Relaxed structures from a DFT study of interstitial Cu at the threading screw (c-type) dislocation in GaN (P63mc)

They can include metastable forms and reference structures, such as a clean host or a free molecule. Learned potentials proposed many of the starting structures, and made any amorphous part.

The defect in the dipole's cell (CuGa336N336, net moment 1 μB), relaxed in r2SCAN:
673
Lattice="17.5781 -19.2567 2.5678 20.6375 19.2567 -2.5087 0 0 10.3674" pbc="T T T"
N 16.969 10.53 -1.355
N 15.383 13.295 -1.423
N 23.317 10.56 -1.3
N 24.899 13.33 -1.287
N 20.145 10.545 -1.249
N 18.557 13.301 -1.205
N 21.729 13.319 -1.165
N 20.128 16.078 -0.958
N 23.299 16.092 -0.992
Ga 13.75 8.694 -0.933
Ga 26.521 8.732 -0.868
Ga 15.346 11.448 -0.824
Ga 15.343 5.947 -0.667
Ga 24.922 5.986 -0.66
Ga 16.941 8.699 -0.695
Ga 23.33 8.726 -0.66
Ga 24.926 11.478 -0.724
Ga 20.137 8.712 -0.601
Ga 18.54 11.449 -0.631
Ga 21.734 11.466 -0.599
Ga 16.941 14.193 -0.596
Ga 18.54 5.961 -0.514
Ga 21.732 5.975 -0.509
Ga 20.133 14.206 -0.47
Ga 23.324 14.221 -0.509
Ga 16.95 3.213 -0.331
Ga 20.14 3.224 -0.28
Ga 23.322 3.241 -0.342
Ga 18.527 16.95 -0.26
N 4.247 3.24 -0.248
Ga 21.711 16.962 -0.228
Ga 12.195 0.464 0.019
Ga 15.38 0.469 -0.01
Ga 18.56 0.471 0.001
Ga 21.725 0.482 0.007
Ga 24.863 0.506 -0.024
N 7.494 3.229 0.057
N 32.797 3.281 0.085
N 9.262 0.391 0.234
Ga 2.632 2.288 0.236
Ga 23.369 -2.27 0.367
Ga 5.827 2.286 0.354
Ga 34.428 2.274 0.418
Ga 13.822 -2.279 0.484
N 9.051 5.946 0.495
N 31.224 5.996 0.537
Ga 26.543 -2.253 0.583
Cu 30.478 0.284 0.701
N 10.618 8.698 0.681
Ga 24.968 -5.03 0.762
N 8.947 -3.141 0.782
N 10.737 3.212 0.802
N 29.499 3.317 0.766
N 29.652 8.749 0.768
N 7.431 -5.921 0.929
Ga 12.243 -5.016 0.917
Ga 10.633 -2.239 0.942
Ga 9.049 2.385 0.87
Ga 7.393 5.03 0.87
Ga 32.891 5.083 0.907
Ga 31.227 2.518 0.977
N 12.22 5.941 0.962
N 28.025 6.016 0.966
N 13.791 8.693 1.023
N 31.365 -3.162 1.088
Ga 8.985 7.775 1.14
N 26.471 8.754 1.086
N 15.39 11.436 1.13
Ga 10.65 -7.762 1.16
Ga 28.136 -5.029 1.152
N 24.895 11.505 1.23
N 5.816 -3.162 1.319
N 15.37 5.918 1.289
N 24.889 5.967 1.294
N 16.963 8.683 1.259
N 23.309 8.725 1.293
N 18.557 11.454 1.321
Ga 29.738 -7.797 1.42
Ga 9.063 -4.978 1.372
N 13.797 3.136 1.432
N 26.456 3.196 1.361
Ga 10.582 5.022 1.384
Ga 29.669 5.12 1.398
N 18.548 5.932 1.441
N 21.724 5.949 1.445
N 20.138 8.702 1.352
N 21.726 11.479 1.354
N 16.985 14.208 1.355
N 23.31 14.255 1.445
Ga 7.478 -7.764 1.514
N 34.535 -3.188 1.49
Ga 29.682 -2.268 1.489
Ga 12.163 7.783 1.523
N 20.143 14.233 1.482
Ga 31.328 -5.037 1.634
N 16.967 3.165 1.625
N 23.314 3.189 1.615
Ga 28.098 7.842 1.579
Ga 13.756 10.532 1.624
N 7.164 -0.37 1.664
N 28.045 0.364 1.684
N 20.144 3.18 1.675
Ga 26.517 10.583 1.731
N 18.561 16.992 1.693
N 21.72 17.002 1.726
Ga 5.877 -5.028 1.791
N 4.17 -0.39 1.807
N 32.979 -0.385 1.831
Ga 26.512 5.074 1.845
Ga 15.345 7.78 1.827
Ga 15.368 13.253 1.81
Ga 7.399 -2.25 1.892
N 1.04 -0.411 1.852
N 36.112 -0.412 1.906
N 15.408 0.396 1.945
N 24.921 0.42 1.939
Ga 28.078 2.322 1.886
Ga 13.749 5.026 1.86
Ga 24.924 7.82 1.863
Ga 16.95 10.523 1.876
Ga 23.333 10.563 1.931
Ga 24.928 13.325 1.941
N 29.289 -0.329 2.029
N 12.248 0.291 1.974
N 18.577 0.419 1.956
N 21.75 0.427 1.963
Ga 12.227 2.22 2.05
Ga 18.543 7.789 1.99
Ga 21.736 7.804 2.002
Ga 20.142 10.541 1.981
Ga 18.55 13.275 2.023
Ga 32.917 -2.298 2.114
Ga 16.947 5.041 2.091
Ga 23.329 5.063 2.09
Ga 21.737 13.3 2.064
Ga 4.253 -2.279 2.189
N 2.621 2.352 2.192
Ga 20.14 5.051 2.16
Ga 23.326 16.058 2.236
N 15.384 -16.03 2.338
N 18.607 -16.022 2.261
N 17.012 -2.335 2.277
N 20.2 -2.326 2.255
N 23.397 -2.327 2.326
Ga 8.806 0.346 2.309
Ga 15.377 2.289 2.313
Ga 24.914 2.319 2.284
N 5.806 2.38 2.303
Ga 20.136 16.037 2.27
N 13.834 -2.358 2.435
Ga 18.557 2.301 2.393
Ga 21.739 2.31 2.393
N 34.437 2.365 2.385
N 17.002 -13.287 2.521
N 20.211 -13.285 2.516
N 18.611 -5.069 2.483
N 21.806 -5.068 2.524
N 18.609 -10.547 2.614
N 17.013 -7.806 2.637
N 20.211 -7.808 2.615
N 15.418 -5.075 2.589
N 26.62 -2.351 2.561
Ga 2.611 0.462 2.591
Ga 5.721 0.475 2.586
N 13.807 -13.258 2.691
N 23.424 -13.293 2.689
N 15.412 -10.537 2.703
N 21.814 -10.55 2.682
N 23.409 -7.809 2.745
N 25 -5.064 2.717
Ga 16.998 -0.451 2.697
Ga 20.167 -0.446 2.697
Ga 23.336 -0.436 2.717
Ga 26.486 -0.446 2.736
Ga 34.556 0.446 2.682
Ga 37.683 0.453 2.67
Ga 31.623 0.749 2.742
Ga 17.011 -16.974 2.813
N 13.815 -7.806 2.81
Ga 13.842 -0.456 2.752
N 8.965 2.272 2.826
N 7.422 5.059 2.823
N 25.014 -10.558 2.907
N 12.203 -10.521 2.94
N 12.232 -5.084 2.869
N 10.678 -2.418 2.902
N 31.244 2.644 2.927
N 32.878 5.162 2.862
N 26.599 -7.808 3.017
Ga 18.61 -3.2 2.975
Ga 21.791 -3.195 3.003
Ga 4.204 3.212 2.978
Ga 18.608 -14.221 3.07
Ga 21.793 -14.222 3.149
N 10.61 -7.76 3.117
N 28.197 -5.066 3.11
Ga 15.441 -3.206 3.069
Ga 10.716 -0.531 3.108
N 9.031 7.762 3.097
Ga 15.42 -14.222 3.154
Ga 20.201 -11.467 3.244
Ga 17.027 -5.955 3.208
Ga 20.204 -5.953 3.178
Ga 24.983 -3.183 3.163
Ga 17.018 -11.467 3.253
Ga 18.613 -8.711 3.261
Ga 21.794 -8.711 3.319
Ga 23.383 -5.951 3.297
N 9.01 -4.984 3.333
Ga 7.377 3.179 3.27
N 10.627 4.969 3.345
N 29.617 5.111 3.349
Ga 23.383 -11.472 3.399
Ga 13.838 -11.441 3.417
Ga 15.435 -8.706 3.356
N 29.784 -7.804 3.377
Ga 13.853 -5.965 3.394
Ga 12.301 -3.234 3.369
N 29.929 -2.457 3.436
Ga 32.951 3.321 3.355
Ga 24.971 -8.718 3.525
N 7.431 -7.744 3.471
N 12.205 7.748 3.481
N 28.06 7.83 3.535
Ga 12.241 -8.688 3.592
Ga 26.553 -5.959 3.578
N 31.416 -5.087 3.587
N 13.793 10.521 3.58
Ga 10.651 -11.436 3.723
Ga 10.655 -5.923 3.739
N 5.845 -4.975 3.748
Ga 28.187 -3.23 3.663
Ga 8.979 5.922 3.72
N 26.485 10.58 3.686
Ga 28.15 -8.718 3.849
N 27.987 2.29 3.826
N 13.796 4.984 3.817
N 26.463 5.057 3.801
Ga 31.293 5.985 3.761
N 15.378 7.759 3.782
N 24.896 7.809 3.817
N 16.97 10.527 3.829
N 15.385 13.288 3.762
Ga 9.062 -8.677 3.924
N 7.43 -2.167 3.851
N 18.555 7.775 3.942
Ga 10.572 8.693 3.908
N 20.146 10.544 3.933
N 23.316 10.563 3.885
N 24.897 13.334 3.897
Ga 29.751 -5.971 3.996
Ga 9.08 -3.159 3.987
Ga 29.757 -0.639 4.016
N 12.241 2.177 3.994
Ga 10.564 3.137 3.995
Ga 29.636 3.283 3.963
N 16.967 5.01 4.045
N 23.306 5.04 4.044
N 21.728 7.792 3.955
Ga 29.7 8.742 3.995
N 18.561 13.296 3.975
N 21.729 13.32 4.019
N 33.01 -2.289 4.055
N 4.257 -2.23 4.145
N 20.14 5.026 4.113
Ga 7.478 -5.921 4.157
N 24.877 2.285 4.237
Ga 12.153 5.929 4.189
Ga 28.093 6.011 4.207
N 20.128 16.077 4.226
N 23.297 16.094 4.192
Ga 31.398 -3.302 4.34
N 15.381 2.247 4.266
N 18.557 2.265 4.347
N 21.726 2.275 4.347
Ga 13.75 8.693 4.251
Ga 26.513 8.747 4.318
Ga 15.348 11.444 4.361
Ga 5.898 -3.172 4.545
N 2.651 0.503 4.544
N 5.851 0.537 4.518
Ga 15.343 5.947 4.517
Ga 24.917 5.992 4.524
Ga 16.941 8.697 4.489
Ga 23.327 8.729 4.524
Ga 24.923 11.484 4.46
N 31.357 0.391 4.597
N 34.53 0.49 4.632
N 37.689 0.494 4.623
Ga 26.506 3.26 4.587
Ga 20.137 8.711 4.582
Ga 18.541 11.447 4.552
Ga 21.733 11.467 4.585
Ga 16.947 14.185 4.582
Ga 34.543 -3.251 4.711
N 13.774 -0.505 4.708
N 16.973 -0.489 4.651
N 20.151 -0.483 4.65
N 23.304 -0.482 4.67
N 26.392 -0.486 4.688
Ga 13.741 3.199 4.655
Ga 18.54 5.961 4.67
Ga 21.731 5.976 4.675
Ga 20.133 14.205 4.713
Ga 23.323 14.223 4.675
N 17.01 -16.913 4.771
Ga 23.322 3.243 4.843
N 18.594 -3.225 4.929
Ga 7.507 -0.402 4.904
Ga 28.013 0.505 4.886
N 4.25 3.24 4.935
Ga 16.951 3.213 4.853
Ga 20.141 3.224 4.904
Ga 18.526 16.944 4.928
N 18.607 -14.172 5.025
N 15.39 -3.227 5.025
N 21.795 -3.226 4.959
Ga 32.942 -0.541 5.031
Ga 4.262 -0.449 5.042
Ga 21.709 16.963 4.956
N 15.412 -14.168 5.11
N 21.801 -14.168 5.102
N 20.207 -5.965 5.132
N 24.999 -3.23 5.123
Ga 1.067 -0.463 5.083
Ga 36.107 -0.483 5.142
N 10.463 -0.402 5.088
N 17.009 -11.436 5.206
N 20.208 -11.439 5.197
N 18.609 -8.701 5.214
N 17.004 -5.96 5.161
Ga 12.195 0.465 5.203
Ga 15.381 0.469 5.174
Ga 18.562 0.472 5.185
Ga 21.73 0.482 5.192
Ga 24.87 0.512 5.165
N 7.495 3.228 5.241
N 15.409 -8.688 5.309
N 21.81 -8.708 5.272
N 13.796 -5.953 5.35
N 23.41 -5.972 5.253
N 12.165 -3.199 5.332
N 32.873 3.255 5.295
N 23.408 -11.454 5.352
N 13.817 -11.404 5.371
N 9.262 0.391 5.418
Ga 2.637 2.288 5.42
Ga 18.607 -16.048 5.488
N 12.201 -8.683 5.548
N 25.009 -8.728 5.48
N 26.606 -5.976 5.535
Ga 17.004 -2.281 5.506
Ga 20.189 -2.278 5.482
Ga 23.371 -2.269 5.549
Ga 5.829 2.286 5.538
Ga 15.43 -16.05 5.554
N 28.225 -3.207 5.612
Ga 34.494 2.255 5.613
Ga 20.197 -13.295 5.746
N 10.61 -11.43 5.679
N 10.59 -5.923 5.698
Ga 18.609 -5.031 5.713
Ga 13.823 -2.278 5.668
N 9.051 5.943 5.679
N 31.245 5.976 5.719
Ga 17.022 -13.295 5.75
Ga 18.611 -10.54 5.845
N 28.197 -8.735 5.806
Ga 20.204 -7.787 5.845
Ga 15.426 -5.031 5.82
Ga 21.792 -5.032 5.753
Ga 26.547 -2.259 5.759
Ga 23.377 -13.305 5.916
Ga 13.866 -13.249 5.925
Ga 15.438 -10.523 5.936
Ga 21.793 -10.545 5.912
N 9.02 -8.681 5.88
Ga 17.023 -7.78 5.869
Ga 24.97 -5.03 5.946
Ga 31.292 2.329 5.905
N 29.597 3.226 5.909
N 10.618 8.692 5.864
Ga 13.836 -7.777 6.041
Ga 23.386 -7.793 5.974
N 29.794 -5.964 5.954
N 8.947 -3.138 5.966
N 10.738 3.211 5.987
N 29.66 8.739 5.951
Ga 24.976 -10.562 6.135
N 7.43 -5.915 6.113
Ga 12.243 -5.014 6.101
Ga 10.633 -2.237 6.126
Ga 9.05 2.384 6.053
Ga 7.393 5.028 6.053
Ga 32.899 5.056 6.109
N 12.221 5.939 6.146
Ga 12.245 -10.521 6.169
Ga 26.561 -7.8 6.243
N 28.07 5.973 6.162
N 13.792 8.687 6.207
Ga 10.651 -7.756 6.344
Ga 28.138 -5.037 6.33
N 31.395 -3.183 6.27
Ga 8.983 7.771 6.323
N 26.486 8.737 6.273
N 15.393 11.425 6.314
N 16.965 8.678 6.443
N 24.901 11.499 6.415
N 5.815 -3.159 6.503
N 26.507 3.168 6.547
N 15.371 5.915 6.473
N 24.906 5.954 6.479
N 20.143 8.696 6.535
N 23.316 8.719 6.478
N 18.564 11.441 6.504
N 21.73 11.475 6.538
N 17.002 14.173 6.534
Ga 29.74 -7.799 6.604
Ga 9.063 -4.975 6.556
Ga 29.705 -2.281 6.612
N 13.798 3.135 6.616
Ga 10.582 5.021 6.568
Ga 29.717 5.04 6.567
N 18.552 5.928 6.625
N 21.732 5.943 6.629
N 23.314 14.253 6.629
Ga 7.476 -7.758 6.698
N 34.549 -3.2 6.662
Ga 12.163 7.78 6.707
N 20.147 14.228 6.667
Ga 31.331 -5.046 6.83
N 7.163 -0.368 6.849
N 16.97 3.164 6.809
N 23.333 3.181 6.8
Ga 28.115 7.815 6.762
Ga 13.756 10.526 6.808
N 28.214 0.357 6.852
N 20.152 3.177 6.86
Ga 26.523 10.572 6.915
N 18.563 16.983 6.882
N 21.723 17.002 6.909
Ga 5.876 -5.025 6.975
N 1.031 -0.41 7.037
N 4.167 -0.389 6.991
N 32.936 -0.422 6.971
Ga 13.75 5.025 7.044
Ga 26.532 5.053 7.025
Ga 15.347 7.777 7.011
Ga 24.932 7.81 7.046
Ga 15.372 13.243 6.991
Ga 7.398 -2.249 7.076
N 36.085 -0.42 7.099
N 29.499 -0.334 7.143
N 15.41 0.395 7.129
N 18.582 0.419 7.14
N 21.764 0.425 7.148
N 24.957 0.411 7.123
Ga 28.149 2.294 7.056
Ga 16.953 10.517 7.059
Ga 23.337 10.558 7.115
Ga 24.932 13.32 7.125
N 12.248 0.29 7.158
Ga 12.228 2.219 7.234
Ga 18.545 7.785 7.174
Ga 21.741 7.799 7.187
Ga 20.148 10.534 7.165
Ga 18.562 13.258 7.208
Ga 21.741 13.297 7.248
Ga 32.932 -2.332 7.286
Ga 16.949 5.039 7.275
Ga 20.145 5.049 7.344
Ga 23.339 5.057 7.275
N 18.617 -16.02 7.443
Ga 4.252 -2.278 7.373
N 20.201 -2.326 7.438
N 2.62 2.352 7.376
Ga 23.328 16.057 7.42
N 15.411 -16.022 7.513
N 17.012 -2.335 7.46
N 23.397 -2.328 7.508
Ga 8.805 0.346 7.494
Ga 15.378 2.288 7.497
Ga 24.941 2.311 7.467
N 5.805 2.381 7.487
Ga 20.141 16.034 7.454
N 13.835 -2.358 7.619
Ga 18.561 2.3 7.576
Ga 21.749 2.308 7.576
N 34.452 2.334 7.571
N 17.007 -13.284 7.705
N 20.213 -13.285 7.7
N 18.61 -5.069 7.667
N 21.803 -5.067 7.707
N 26.62 -2.371 7.734
Ga 31.368 0.435 7.723
N 18.61 -10.547 7.798
N 17.013 -7.806 7.822
N 20.21 -7.808 7.799
N 15.418 -5.076 7.773
Ga 2.606 0.462 7.775
Ga 5.718 0.476 7.77
N 13.81 -13.267 7.881
N 23.423 -13.295 7.873
N 21.813 -10.551 7.866
N 15.412 -10.539 7.889
N 23.406 -7.812 7.928
N 24.994 -5.069 7.901
Ga 13.843 -0.457 7.936
Ga 17 -0.452 7.881
Ga 26.542 -0.456 7.893
Ga 20.174 -0.446 7.88
Ga 23.355 -0.438 7.902
Ga 34.494 0.427 7.855
Ga 37.665 0.451 7.85
N 31.253 2.332 7.906
Ga 17.027 -16.974 7.997
N 13.814 -7.808 7.994
N 8.965 2.272 8.01
N 7.421 5.059 8.007
N 25.01 -10.566 8.09
N 12.205 -10.527 8.126
N 12.232 -5.085 8.053
N 10.679 -2.418 8.086
N 32.85 5.069 8.056
N 26.588 -7.832 8.198
Ga 18.61 -3.2 8.159
Ga 21.791 -3.194 8.187
Ga 4.202 3.212 8.163
Ga 15.429 -14.223 8.34
Ga 18.611 -14.22 8.255
Ga 21.793 -14.223 8.333
N 10.611 -7.764 8.301
N 28.167 -5.137 8.284
Ga 15.441 -3.206 8.253
Ga 24.976 -3.185 8.347
Ga 10.716 -0.532 8.291
N 9.03 7.762 8.281
Ga 17.02 -11.467 8.437
Ga 20.201 -11.467 8.428
Ga 18.613 -8.711 8.445
Ga 17.026 -5.956 8.392
Ga 20.202 -5.953 8.362
Ga 15.434 -8.709 8.541
Ga 21.791 -8.713 8.503
Ga 23.377 -5.954 8.48
N 9.011 -4.986 8.517
N 29.846 -2.64 8.534
Ga 7.377 3.179 8.454
Ga 32.864 3.179 8.479
N 10.627 4.969 8.529
N 29.648 5.008 8.527
Ga 23.38 -11.476 8.583
Ga 13.838 -11.45 8.604
N 29.784 -7.818 8.56
Ga 13.853 -5.967 8.578
Ga 12.301 -3.235 8.553
Ga 24.963 -8.731 8.709
N 7.435 -7.749 8.655
N 12.204 7.748 8.665
N 28.073 7.797 8.716
Ga 12.241 -8.693 8.776
Ga 26.529 -5.993 8.765
N 31.415 -5.11 8.779
Ga 28.122 -3.32 8.835
N 13.791 10.522 8.764
Ga 10.655 -11.453 8.906
Ga 10.656 -5.926 8.923
N 5.847 -4.977 8.932
Ga 8.979 5.922 8.904
Ga 31.291 5.95 8.944
N 26.49 10.568 8.869
Ga 28.147 -8.726 9.032
N 7.43 -2.168 9.035
N 27.982 2.245 9.018
N 13.796 4.984 9.001
N 26.468 5.038 8.98
N 15.378 7.76 8.966
N 24.9 7.802 9
Ga 9.065 -8.686 9.107
Ga 29.592 -0.863 9.073
N 18.555 7.776 9.126
N 21.729 7.791 9.139
Ga 10.572 8.693 9.092
Ga 29.746 -5.986 9.179
Ga 9.08 -3.16 9.17
N 33.049 -2.384 9.222
N 12.24 2.177 9.178
Ga 10.563 3.137 9.179
Ga 29.663 3.177 9.172
N 16.966 5.01 9.229
N 23.308 5.037 9.227
Ga 29.703 8.727 9.179
Ga 7.479 -5.924 9.341
N 4.259 -2.231 9.329
N 20.14 5.026 9.297
N 24.875 2.278 9.417
Ga 12.153 5.929 9.373
Ga 28.109 5.97 9.38
Ga 31.379 -3.305 9.512
N 31.352 -0.151 9.488
N 15.381 2.247 9.45
N 18.556 2.265 9.53
N 21.725 2.274 9.529
Ga 5.899 -3.173 9.728
N 2.649 0.503 9.727
N 5.85 0.537 9.702
N 16.971 -0.49 9.835
N 20.148 -0.484 9.833
N 26.369 -0.504 9.846
N 34.504 0.482 9.811
N 37.683 0.494 9.803
Ga 13.741 3.199 9.838
Ga 26.504 3.251 9.773
Ga 34.566 -3.298 9.899
N 13.773 -0.506 9.892
N 23.296 -0.485 9.852
N 17.007 -16.916 9.955
N 18.593 -3.227 10.113
N 21.793 -3.228 10.143
Ga 7.506 -0.402 10.087
Ga 27.977 0.495 10.056
N 18.604 -14.175 10.209
N 15.389 -3.229 10.209
Ga 32.989 -0.622 10.196
Ga 4.261 -0.448 10.225
N 15.406 -14.183 10.296
N 21.8 -14.168 10.286
N 17.002 -5.964 10.345
N 20.205 -5.967 10.316
N 24.997 -3.231 10.308
Ga 1.064 -0.462 10.265
Ga 36.102 -0.479 10.317
N 10.463 -0.403 10.271
N 17.005 -11.442 10.391
N 20.206 -11.44 10.381
N 18.606 -8.704 10.398
N 23.408 -5.973 10.437
N 23.407 -11.454 10.536
N 15.404 -8.7 10.494
N 21.809 -8.709 10.456
N 13.794 -5.958 10.534
N 12.165 -3.202 10.516
N 13.805 -11.438 10.557
Ga 15.419 -16.065 10.746
Ga 18.603 -16.051 10.672
N 12.199 -8.696 10.732
N 25.008 -8.729 10.666
N 26.603 -5.978 10.724
Ga 17.003 -2.282 10.69
Ga 20.187 -2.279 10.666
N 28.213 -3.207 10.8
Ga 17.014 -13.301 10.934
Ga 20.194 -13.297 10.929
N 10.609 -11.461 10.863
N 10.59 -5.929 10.882
Ga 18.608 -5.033 10.897
Ga 21.791 -5.033 10.937
Ga 18.607 -10.544 11.028
N 28.195 -8.735 10.99
Ga 20.202 -7.789 11.029
Ga 15.424 -5.033 11.004
Ga 13.838 -13.297 11.104
Ga 23.376 -13.305 11.1
Ga 15.427 -10.54 11.117
Ga 21.791 -10.546 11.096
N 9.021 -8.693 11.063
Ga 17.019 -7.787 11.052
N 29.788 -5.963 11.138
Ga 13.833 -7.784 11.225
Ga 23.385 -7.794 11.158
Ga 24.975 -10.562 11.32
Ga 12.24 -10.537 11.352
Ga 26.56 -7.8 11.43
